Calculated properties

At the PBEsol level, SrGaGeH in P3m1 (+1% biaxial strain in the (0001) plane) shows a compression modulus of 49 GPa.
At the PBEsol level, GaAlN2 in P3m1 shows a compression modulus of 196 GPa.
According to LDA, RbBr in Fm-3m (on the lattice of RbI) has a compression modulus of 6 GPa. Experiment gives unstrained RbBr (rocksalt, Fm-3m) a bulk modulus of 13 GPa (293 K).
At the r2SCAN level, TiNbMoRh in F-43m shows a compression modulus of 216 GPa.
According to PET-OMAD-S (machine-learned potential), Ga3BP4 in P-43m has a compression modulus of 96 GPa.
According to PBEsol, LiBi in P4/mmm has a compression modulus of 39 GPa.
At the PET-OMAD-S (machine-learned potential) level, hcp Y in P63/mmc shows a compression modulus of 36 GPa. Experimentally, it has a bulk modulus of 40.7 GPa.
At the PBEsol level, Li2PdIn in F-43m shows a compression modulus of 68 GPa.
At the PBEsol level, HfZrTi2N4 in P4/mmm shows a compression modulus of 281 GPa.
According to PBEsol, NbCu in P6_3/mmc has a compression modulus of 167 GPa.
According to PET-OMAD-S (machine-learned potential), β-Sn has a compression modulus of 54 GPa. In experiments on it, the bulk modulus is 58.2 GPa (β, 293 K).
According to PBEsol, B2NP in I-42d (+0.5% biaxial strain in the (110) plane) has a compression modulus of 235 GPa.
At the PBEsol level, Pb2SeS in P4/mmm shows a compression modulus of 56 GPa.
According to MACE-MPA-0 (machine-learned potential), TaNb2 in I4/mmm (on the lattice of TaMo2) has a compression modulus of 327 GPa.
At the PBEsol level, MoSi3C4 in P3m1 shows a compression modulus of 224 GPa.
According to PBEsol, ZrPtGe in F-43m (-2% uniaxial strain along [110]) has a compression modulus of 164 GPa.
At the PBEsol level, ZrTaNb2N4 in P4mm shows a compression modulus of 318 GPa.
At the PBEsol level, MgO shows a compression modulus of 158 GPa. Measurements on it find a bulk modulus of 163 GPa (300 K, adiabatic).
According to PBEsol, Sc2InAlN4 in R-3m has a compression modulus of 213 GPa.
According to GFN1-xTB (tight binding), V3HfCN3 in P4mm has a compression modulus of 217 GPa.
According to PBEsol, ZnTe (-0.8% biaxial strain in the (001) plane) has a compression modulus of 54 GPa. Experiment gives unstrained ZnTe (cubic ZnS type, F-43m) a bulk modulus of 51 GPa (mean cation polyhedral modulus, equals crystal's by symmetry).
According to PBEsol, ordered In0.5Al0.5N in R-3m has a compression modulus of 215 GPa.
According to PBEsol, NiAs-type PtPb has a compression modulus of 112 GPa.
According to PBE, Mg4SnSi in P4/mmm has a compression modulus of 47 GPa.